{"compound": "Pb4S2SeTe", "space_group": "R3m", "method": "DFT-PBEsol", "volume [Å^3/atom]": 28.1}